Within rev-vdW-DF2, Hf(HN(CH3)2)(N(CH3)2)N adsorbed on Hf/N-terminated HfN(100) (remark: the program warned about an electronic state) is found to have a d(Hf_ads–N_surf), shortest of 2.20 Å, a shortest Hf_ads–Hf_surf distance of 3.02 Å, a d(N_ads–Hf_surf), shortest of 2.02 Å, a maximum Hf–N bond distance in the adsorbate of 2.34 Å and a maximum C–N bond distance in the adsorbate of 1.48 Å.